HSE06 run on AcNpTiO6 (#149) finished: computed minimum direct energy gap = 3.04 eV
HSE06 run on Tl2MnZr2S6 (#12) finished: computed minimum direct energy gap = 1.84 eV, computed band gap with SOC = 1.71 eV